HfVO4 [C2/m] | r²SCAN+U | cell volume per atom 13.0 A^3/atom